{"compound": "pentamolybdenum trisilicide (Mo5Si3)", "space_group": "I4/mcm, #140", "system": "vacancy on the Mo sublattice (V(Mo))", "method": "PBEsol + transition-state theory with r²SCAN vibrations", "remark": "the same calculation in r2SCAN missed its lab check on diffusion in compounds; a lower path may exist", "log10 of the basal-plane defect diffusion coefficient in cm²/s at 300 °C": -39.4}
{"compound": "hydroxylated (101) face of α-cristobalite SiO2 with 4.9 OH nm⁻² present as single silanols", "system": "band of the bend of OH bonded to Hf and Si (one mode per cell) at the reacting site after the step Hf-O-H* + ZrCl4 → Hf-O-ZrCl3* + HCl (earlier: HfCl4 binds at O-H and loses Cl as HCl, then H2O replaces the grafted group's Cl with OH, releasing HCl (three times)), 1.6 nm² supercell", "method": "PBEsol", "remark": "not checked against measurements; the product may have lower forms; rough, from few k-points", "I_IR per cell (in-plane, x + y) [km/mol]": 110}
{"compound": "bare tungsten(110)", "system": "(1,3-cyclohexadiene)(p-cymene)ruthenium adsorbed, 1.13 nm² surface unit cell", "method": "r²SCAN+rVV10", "remark": "crowded by its periodic images; the adsorbed molecule has a nearly broken bond", "molecular adsorption energy (negative if bound) [eV]": -4.72}
{"compound": "the reaction Pt(acac)2(g) + H2(g) → Pt(s) + 2 CH3C(O)CHCCH2(g) + 2 H2O(g)", "system": "acac: acetylacetonate", "method": "RPBE//rev-vdW-DF2", "remark": "this method missed its lab check, putting depositions too far uphill", "reaction energy (electronic) [eV]": 1.75, "Gibbs free energy of reaction at 200 °C and 1 bar partial pressure of each gas [eV]": -0.34, "Gibbs free energy of reaction at 300 °C and 1 bar partial pressure of each gas [eV]": -0.76, "Gibbs free energy of reaction at 400 °C and 1 bar partial pressure of each gas [eV]": -1.17}
{"compound": "otherwise H-covered Si(001)-2×1", "system": "reaction Ge2H6(g) → Ge2H5* + H* (dissociative adsorption) at neighbouring atoms of two dimers in one row (bare Si and bare Si), 2.36 nm² cell", "method": "r²SCAN+rVV10", "remark": "not checked against measurements", "adsorption energy prior to reaction, negative for binding [eV]": -0.43, "ΔE_rxn from the separated reactants to the product [eV]": -2.73}
{"compound": "CdPt2Sr2", "space_group": "Immm, #71", "system": "relaxed using the r2SCAN functional, a the shortest axis and c the longest", "method": "LAK", "G/A (ballistic) across (001) [×10¹⁵ S/m²]": 0.316, "G/A (ballistic) across (100) [×10¹⁵ S/m²]": 0.494, "G/A (ballistic) across (010) [×10¹⁵ S/m²]": 0.492, "G/A (ballistic) across (110) [×10¹⁵ S/m²]": 0.512, "G/A (ballistic) across (101) [×10¹⁵ S/m²]": 0.488, "G/A (ballistic) across (011) [×10¹⁵ S/m²]": 0.463}
{"compound": "Al(100) + 3.1 Cl/nm² (adsorbed on the bare surface)", "system": "removal of one surface atom as AlCl3(g), surface unit cell of 1.27 nm²", "method": "r²SCAN+rVV10", "remark": "not checked against measurements; a rebuilt layer, which a real surface needn't reach; an upper bound", "energy required for removal at the least strongly held site found, any ligands being taken from the surface [eV]": 1.66}
{"compound": "a free-standing (110) film of 8 cation layers cut from monoclinic (P21/c) ZrO2", "system": "with 5 H2O taken up on each face per 39 Å² cell", "method": "PBEsol on r²SCAN+rVV10 geometries", "remark": "the same calculation in r2SCAN+rVV10 missed its lab check", "specific surface energy (mean of both faces, relative to the crystal and free H2O at 0 K) [J m⁻²]": -0.94, "adsorption energy per H2O relative to the bare film (negative if favorable) [eV]": -1.113}
{"compound": "the gas-phase dissociative ionization e⁻ + SnMe(NH2)2 → SnMe(NH2) + NH2⁺ + 2 e⁻", "method": "PBE0-D3(BJ)//ωB97X-D3(BJ)", "remark": "not checked against measurements", "thermochemical threshold at 0 K [eV]": 12.72}
{"compound": "hydroxylated wurtzite ZnO(10-10), with 3.0 terminal OH, 3.0 bridging OH and 3.0 H2O per nm²", "system": "reaction O-H* + Hf(NEtMe)4 → O-Hf(NEtMe)3* + HNEtMe (first ligand exchange), surface cell area 1.34 nm²", "method": "r²SCAN+rVV10", "remark": "not checked against measurements", "adsorption energy prior to reaction, negative for binding [eV]": -1.54, "E(separated products) − E(separated reactants) [eV]": -1.85, "best-site reaction energy including product desorption, from separated reactants to separated products (best of the sites found) [eV]": -1.90, "energy of reaction from isolated reactants to adsorbed products, before any product desorbs [eV]": -1.69}
{"compound": "hydroxylated (-111) surface of monoclinic HfO2 with 2.3 terminal OH/nm² and 2.3 bridging OH/nm²", "system": "band of the rock of CH3 bonded to Si (the highest in wavenumber of 3 such; 3 modes per cell) at the reacting site after the step O-H* + SiMe3Cl → O-SiMe3* + HCl, 1.3 nm² supercell", "method": "rev-vdW-DF2", "remark": "such values missed their lab check in r2SCAN+rVV10; the product may have lower forms", "mean harmonic wavenumber weighted by IR intensity [cm-1]": 835}
{"compound": "a-InGaO (In:Ga = 3:1)", "system": "Ga atom (bonded to 4 O; 2.89 Å from the defect) at an O vacancy holding two H (charge 0; as two H on metals; the missing O was bonded to 1 In and 2 Ga; nearest metals Ga at 1.8 Å, In at 2.2 Å, Ga at 2.5 Å, Ga at 2.9 Å and Ga at 3.5 Å)", "method": "r2SCAN", "remark": "not checked against measurements; a learned potential made the glass; with the core hole its sign may differ", "initial-state gallium 1s core-electron binding energy minus its mean value in the film without defects [eV]": -0.45, "change in the atom's initial-state Ga 1s binding energy on introducing the defect [eV]": -0.23}